formula	space group	functional	highest mode slope [cm-1/GPa]	highest mode Gruneisen parameter	least Gruneisen parameter of modes from 50 cm-1	bulk modulus [GPa]
LuAP (LuAlO3)	-	DFT (r2SCAN)	4.9	1.49	0.67	221
half-Heusler YPtSb	-	DFT (r2SCAN)	3.1	1.84	1.84	108
Ba3IrO6	C2/m, monoclinic	DFT (r2SCAN)	6.9	0.93	0.15	98
Ga2Al4O9	P-3c1	DFT (r2SCAN)	3.9	1.17	0.73	249